Computed values

B3LYP-D4/C-PCM gives the first transition state for In–P bond cleavage in In(OH)₂(H₂O)-PH₂ (InP cluster model) by HF in water (6 further explicit waters, etchant at 1 mol/L, a path on which the metal first binds the new group; at this point: H transfer) a length of the In–P bond to the leaving group of 2.531 Å and a magnitude of the imaginary wavenumber of 735 cm⁻¹.